{"formula": "CNb2Se2", "sg": "R-3m, rhombohedral", "xc": "r²SCAN+rVV10", "electric field gradient Vzz at Nb [×10²¹ V/m²]": -2.49, "(Vxx − Vyy)/Vzz at the Nb site": 0.00, "absolute value of eQV_zz/h at the niobium nucleus [MHz]": 19.3, "highest ν_NQR(Nb) [MHz]": 3.22, "electric field gradient Vzz at C [×10²¹ V/m²]": 0.22, "(Vxx − Vyy)/Vzz at the C site": 0.00}
{"formula": "B2FeRh5Zn2", "sg": "P4/mbm, tetragonal", "xc": "DFT (r2SCAN)", "electric field gradient Vzz at Fe [×10²¹ V/m²]": -3.15, "(Vxx − Vyy)/Vzz at the Fe site": 0.35, "electric field gradient Vzz at Zn [×10²¹ V/m²]": -1.24, "(Vxx − Vyy)/Vzz at the Zn site": 0.18, "absolute value of eQV_zz/h at the zinc nucleus [MHz]": 3.64, "highest ν_NQR(Zn) [MHz]": 1.09}
{"formula": "Sr2Ag3AlGe4", "sg": "P-4m2", "xc": "DFT (r2SCAN)", "electric field gradient Vzz at Sr [×10²¹ V/m²]": 2.40, "(Vxx − Vyy)/Vzz at the Sr site": 0.34, "absolute value of eQV_zz/h at the strontium nucleus [MHz]": 17.7, "highest ν_NQR(Sr) [MHz]": 2.92, "electric field gradient Vzz at Al [×10²¹ V/m²]": -1.09, "(Vxx − Vyy)/Vzz at the Al site": 0.00}
{"formula": "TlPb2AcBr8", "sg": "P2/m", "xc": "r²SCAN+rVV10", "electric field gradient Vzz at Tl [×10²¹ V/m²]": 3.38, "(Vxx − Vyy)/Vzz at the Tl site": 0.65, "electric field gradient Vzz at Pb [×10²¹ V/m²]": -7.61, "(Vxx − Vyy)/Vzz at the Pb site": 0.79, "electric field gradient Vzz at Ac [×10²¹ V/m²]": 8.03, "(Vxx − Vyy)/Vzz at the Ac site": 0.60}